Simulation summary

[MS-PBEl] VPd5 in Cmmm, (010) surface, 22.8 Å film: magnetic moment per atom = 0.23 μB per atom
[PBEsol+DMFT] vanadium tin selenide VSn₂Se₆ in C2/m: maximum long-time d-shell magnetic moment in the paramagnetic phase = 1.290 μ_B, max. instantaneous d moment = 2.074 μ_B, effective mass enhancement = 2.074
[HSE06] In₆GaPAs₆ in P1, neutral antisite Ga on the As sublattice (site 3 of 6), 42-atom cell: calculated HOMO-LUMO gap = 0.000 eV
[HSE06] niobium indium sulfide Nb₆InS₈ in P3: density of states within about 0.4 eV of the Fermi energy = 0.173 states/eV per atom, G_VRH = 68.33 GPa, Hill-averaged Young's modulus = 167.9 GPa, elastic stiffness constant C11 = 169.5 GPa, elastic stiffness constant C12 = 54.94 GPa, elastic stiffness constant C13 = 60.37 GPa
[HSE06] CdHg₂STe₂ in C2, neutral antisite Cd on the S sublattice, 24-atom cell, from the pure elements (remark: doubtful: it includes the strain energy of another functional's geometry): defect formation energy = 1.61 eV
[MACE-MPA-0 (machine-learned potential)] Ba₈La intermetallic in I4/mmm: elastic stiffness constant C44 = 8.17 GPa, polycrystalline Poisson's ratio ν (Hill average) = 0.282, longitudinal acoustic velocity (polycrystalline average) = 2.278 km s⁻¹, vt (polycrystal) = 1.256 km s⁻¹, Debye temperature from elastic constants = 107.2 K
[HSE06] ordered Mg₀.₇₅Hg₀.₂₅S in Cmmm, P dopant on a S site (next to 2 Hg and 4 Mg), 1 in 16 (remark: doubtful): calculated max. energy gap near EF = 0.674 eV, M_tot per cell = 0.500 μ_B, maximum site-projected spin moment = 0.150 μ_B
[r²SCAN] (100)-oriented lithium hexafluorogermanate surface in P4₂/mnm, 9.2 Å film: surface energy per unit area = 0.96 J/m2
[r²SCAN] TiIr2In in P4/mmm: lattice parameter a = 2.990 angstrom, length of lattice vector c = 7.118 angstrom
[PBEsol] AlNbO4 in P2/c, (001) surface, 4.9 Å film: E_vac − E_VBM = 6.88 eV
[HSE06] gallium aluminum antimonide GaAl₅Sb₆ in Pmm2, Zn dopant on an Al site (site 2 of 3), 1 in 10: calculated max. energy gap near EF = 1.355 eV, calculated HOMO-LUMO gap = 0.000 eV
[r²SCAN] VPt intermetallic in P4/mmm, (101) surface plane, 11.0 Å film: surface energy per unit area = 2.39 J/m2